{"formula": "Mg3ZnO4", "sg": "Pm-3m", "xc": "SevenNet-l3i5+D3(BJ) (machine-learned potential)", "mixing enthalpy with respect to Fm-3m MgO and Fm-3m ZnO [meV per atom]": -4.295}
{"formula": "tetragonal ordered Mg₀.₅Zn₀.₅O", "sg": "No. 123", "xc": "DFT (LDA)", "mixing enthalpy with respect to Fm-3m MgO and Fm-3m ZnO [meV per atom]": -12.92}
{"formula": "cubic ordered Mg₀.₂₅Zn₀.₇₅O", "sg": "No. 221", "xc": "DFT-PBEsol", "remark": "doubtful: it includes the strain energy of another functional's geometry", "mixing enthalpy with respect to Fm-3m MgO and Fm-3m ZnO [meV per atom]": -7.324}